Calculated properties

Crystal, Symmetry, Functional, Result
MgLiCuSnS4, "I-4, No. 82", hybrid DFT (HSE06), lowest zone-centre optic mode frequency (negative when imaginary) 83.36 cm⁻¹
RhIn2, I4/mcm, N12, volume 19.5 Å³ per atom
C15 LaCo2, Fd-3m, DFT (r2SCAN), lowest zone-centre optic mode frequency (negative when imaginary) 97.72 cm⁻¹
ordered Zn0.5Hg0.5Se, "Cm, No. 8", DFT (r2SCAN), CBM effective mass 0.05 m_0
In2Al3As3Sb2, "Imm2, No. 44", hybrid DFT (HSE06), calculated Eg^dir 1.032 eV
TaMoRhPt, "Pmmm, No. 47", rev-vdW-DF2, enthalpy of formation -0.49 eV atom⁻¹
In2ScTi5Ag4, "I4/mmm, No. 139", SevenNet-0 (machine-learned potential), Voigt–Reuss–Hill shear modulus 17.48 GPa; Hill-averaged Young's modulus 49.35 GPa; highest Γ-point phonon frequency of the simulation cell 246.1 cm⁻¹; Poisson's ratio (Voigt–Reuss–Hill average) 0.412; longitudinal wave velocity of the polycrystalline aggregate 4.094 km/s; isotropic aggregate VS 1.587 km/s
Rb3Cr3TeS5, "Cm, No. 8", PET-OMat-S (machine-learned potential), enthalpy of formation -0.80 eV atom⁻¹